Calculated properties

| Formula | Space group | System | Theory | Remark | Result | lab value |
|---|---|---|---|---|---|---|
| Na2LiAg3C6 | R32 | - | LDA | - | volume 18.2 Å³ per atom | - |
| C10H8I2N2Pt | #15 | - | rVV10 | doubtful | hole mass (harmonic mean over directions) 2.758 m_e | - |
| tetragonal SrHfO3 | - | +0.75% [110] uniaxial strain | SCAN+rVV10 | - | volume 13.5 Å³ per atom | - |
| ScNb3C2P2 | #156 | - | HSE | - | computed band gap 0.00 eV | - |
| ordered Mg0.2Hg0.8S | #156 | -2% [1-100] uniaxial strain | MACE-MPA-0 (machine-learned potential) | - | energy relative to the unstrained cell 1.344 meV/atom; uniaxial stress, positive in tension -0.797 GPa | - |
| BaSiF6 | R-3 | - | PET-MAD-S 1.6 (machine-learned potential) | - | shear modulus (Hill average) 16.75 GPa; Young's modulus (Hill average) 41.84 GPa; elastic constant C11 60.14 GPa; elastic constant C12 15.49 GPa; elastic constant C13 7.63 GPa; elastic constant C33 68.11 GPa | - |
| SbB2NAs2 | #44 | - | SevenNet-l3i5 (machine-learned potential) | - | lowest optical phonon at the zone centre (negative if imaginary) -84.73 cm⁻¹ | - |
| Ag2Zn3Ga3 | #155 | - | PET-OMAD-S (machine-learned potential) | - | formation energy -0.02 eV per atom | - |
| MoFeGaC | #164 | - | GGA-PBEsol | - | net magnetic moment 0.29 μB per atom | - |
| Ti2NbCu6 | #191 | - | GGA-PBEsol | - | volume 13.0 Å³ per atom | - |
| Ba4CoAu | C2/m | - | MACE-MPA-0 (machine-learned potential) | without LO-TO splitting | highest zone-center phonon frequency 99 cm⁻¹ | - |
| Pt3O4 | Pm-3n | -1.5% uniaxial strain along [001] | r²SCAN | - | energy relative to the unstrained cell 2.013 meV/atom; uniaxial stress, positive in tension -3.289 GPa | - |
| C22H32Se4 | #2 | - | PBEsol+D3 | doubtful | mean electron effective mass 6.76 electron masses | - |
| C8H8O2S2 | #2 | - | rVV10 | - | mean electron effective mass 2.96 electron masses | - |
| NiPd2CuSn4 | #12 | +1.2% [001] uniaxial strain | GGA-PBEsol | - | volume 18.6 Å³ per atom | - |
| ordered RbK0.5Na0.5CuSb | #6 | - | PET-OMat-S (machine-learned potential) | - | bulk modulus 14 GPa | - |
| BaHfP2O8 | #164 | - | GGA-PBEsol | - | volume 14.8 Å³ per atom | - |
| NpP | #225 | - | r²SCAN | - | volume 23.0 Å³ per atom | - |
| TiCoGe | #194 | - | MACE-MPA-0 (machine-learned potential) | - | bulk modulus 172 GPa | - |
| TaPtSe4 | #164 | - | r²SCAN+D3(BJ) | - | density of states within about 0.2 eV of the Fermi level 0.356 states/eV per atom | - |
| Ca2SnPbAsP | #99 | - | r²SCAN | - | density of states within about 0.2 eV of the Fermi level 0.225 states/eV per atom | - |
| Ba2CuAgSb2 | #187 | - | HSE | - | volume 30.8 Å³ per atom | - |
| AlGa4NP4 | #1 | - | DD-RSH-CAM | - | computed band gap 2.33 eV | - |
| Ba3FeSn2O9 | #164 | at 2.5 GPa | AM05 | - | volume 13.4 Å³ per atom | - |
| CaK2Se2 | #164 | - | GGA-PBEsol | - | mean electron effective mass 0.25 electron masses | - |
| Si3NbHf2N6 | #156 | - | MACE-MPA-0 (machine-learned potential) | - | volume 9.8 Å³ per atom | - |
| Fe6GaSi | #187 | - | GGA-PBEsol | - | volume 11.2 Å³ per atom | - |
| LuCu4Al8 | #139 | - | r²SCAN | - | formation energy -0.32 eV per atom | - |
| C12H10Cl2HgN2O4 | P-1 | at 2 GPa | HSE12 | - | mean electron effective mass 2.80 electron masses | - |
| tetragonal BaTiO3 | P4mm | - | HSE | - | computed smallest direct gap 3.543 eV | smallest direct gap = 3.13 eV (tetragonal, single crystal, 298 K, from k^2 extrapolation, optical absorption edge) |
| HfSnPt2S8 | P2/m | - | r²SCAN+rVV10 | - | mean electron effective mass 0.47 electron masses | - |
| ordered Ni3Te0.5Se3.5 | #8 | at the lattice parameters of Pd6TeSe7 | r²SCAN+rVV10 | - | computed band gap 0.00 eV | - |